Calculated properties

near-interfacial V_O defect containing 2 added F atoms, a-SiO2 on a-InGaZnO4, 1.6 Å deep in a-SiO2, measured from interface 1 | DFT-r2SCAN (remark: one site in one model; shallow levels aren't counted) | stable charge q between the valence and conduction band edges of a-InGaZnO4: 0.00 e